Simulation summary

| formula | symmetry | case | theory | result | measured |
|---|---|---|---|---|---|
| HfTe2 | No. 164 | -1.5% axial strain in the [1-100] direction | PBE+D3(BJ) | length of lattice vector a 3.843 angstrom; c lattice constant 6.570 angstrom; crystal density 8.494 g/cm3; average nearest-neighbor distance 2.859 angstrom; distance from hafnium to the closest atom in its first coordination shell 2.859 angstrom; maximum first-shell Hf–neighbour separation r_max 2.869 angstrom | unstrained HfTe2 (hexagonal, P-3m1): a = 3.95, c = 6.66 Å |
| TiPtS2Se2 | No. 6 | - | PBE+D3(BJ) | length of lattice vector a 5.656 angstrom; cell length b 3.537 angstrom; c lattice constant 5.826 angstrom; crystal density 6.627 g/cm3; average nearest-neighbor distance 2.416 angstrom; conventional unit cell angle β 90.47 deg | - |